GeMo3Nb3Sn [No. 146], point defect In_Sn, site fraction 1/4; HSE06; ΔE_sub: 0.74 eV
Ge2NbO8Y [No. 119], point defect Bi_Ge (site 1 of 2), site fraction 1/6; LDA (remark: doubtful: it includes the strain energy of another functional's geometry); ΔE_sub: 4.24 eV
Cu2Fe4NiPt5 [No. 139]; PBEsol; mean atomic volume: 13.0 Å³/atom
ORbTl [No. 12], neutral point defect Vac_Rb, 36-atom simulation cell; r²SCAN; average nearest-neighbor outward relaxation at the defect site: 0.181 Å; largest displacement of a host atom: 0.206 Å
fergusonite LuNbO4, point defect P_O (4-fold site), with 12.5% phosphorus; r²SCAN+D3(BJ)-ATM; net spin magnetization integrated over the cell: 1 μ_B; maximum site-projected spin moment: 0.455 μ_B
BCsH4, (001)-oriented slab, slab thickness of about 14 Å, indexed in the ordered cell, H atoms nearest the surface replaced with Br; TASK; electron work function: 1.69 eV
Cu5Ge [No. 12], (100) surface, thickness t = 3.8 Å; HSE06; calculated bandgap energy: 0.00 eV
Al3Ca3NiSi2 [No. 189], (10-10) surface, thickness t = 11.8 Å; r²SCAN; calculated bandgap energy: 0.00 eV